formation of SiH2* and iPr-amd* from SiH2N(C(CH3)(NCH(CH3)2))(CH(CH3)2)* on the NiSi(111) surface terminated by Ni and Si atoms, iPr-amd: N,N'-diisopropylacetamidinate / rev-vdW-DF2 / N-Si bond length in the transition state (breaking bond) 2.24 Å / abs(ν_imag) at the TS, rigid slab 106 cm⁻¹ / net Bader charge of the adsorbate at the transition state -0.53 e / E_ZPE(TS) − E_ZPE(IS) -0.06 eV
SiIN(CH3)2* → N(CH3)2* + SiI* on Si-terminated Mo3Si(110) / rev-vdW-DF2 / N-Si bond length in the transition state (breaking bond) 2.84 Å / abs(ν_imag) at the TS, rigid slab 116 cm⁻¹ / net Bader charge of the adsorbate at the transition state -0.84 e / E_ZPE(TS) − E_ZPE(IS) -0.06 eV
the reaction SiFN(CH3)2* → N(CH3)2* + SiF* on Ru/Si-terminated CsCl-type RuSi(110) / rev-vdW-DF2 / N-Si bond length in the transition state (breaking bond) 3.12 Å / abs(ν_imag) at the TS, rigid slab 16 cm⁻¹ / net Bader charge of the adsorbate at the transition state -0.25 e / E_ZPE(TS) − E_ZPE(IS) -0.05 eV
SiF2N(CH3)2* → N(CH3)2* + SiF2* over the Si-terminated (011) facet of PtSi (b < a < c) / rev-vdW-DF2 / N-Si bond length in the transition state (breaking bond) 2.68 Å / abs(ν_imag) at the TS, rigid slab 128 cm⁻¹ / net Bader charge of the adsorbate at the transition state -0.20 e / E_ZPE(TS) − E_ZPE(IS) -0.06 eV
SiHN(C(CH3)(NCH3))(CH3)* → Me-amd* + SiH* on Si-terminated RhSi(011) (MnP-type, b < a < c), Me-amd: N,N'-dimethylacetamidinate / rev-vdW-DF2 (remark: the saddle has no imaginary mode on a rigid slab) / N-Si bond length in the transition state (breaking bond) 2.11 Å / net Bader charge of the adsorbate at the transition state -0.08 e / E_ZPE(TS) − E_ZPE(IS) -0.04 eV
dissociation of adsorbed SiBrN(CH3)2 into adsorbed N(CH3)2 and SiBr on the Si-terminated C54 TiSi2(111) surface / rev-vdW-DF2 / N-Si bond length in the transition state (breaking bond) 2.15 Å / abs(ν_imag) at the TS, rigid slab 29 cm⁻¹ / net Bader charge of the adsorbate at the transition state -0.79 e / E_ZPE(TS) − E_ZPE(IS) -0.02 eV
the reaction SiClN(CH3)2* → N(CH3)2* + SiCl* on Si-terminated tetragonal MoSi2(112) / rev-vdW-DF2 / N-Si bond length in the transition state (breaking bond) 2.46 Å / abs(ν_imag) at the TS, rigid slab 58 cm⁻¹ / net Bader charge of the adsorbate at the transition state -0.75 e / E_ZPE(TS) − E_ZPE(IS) -0.04 eV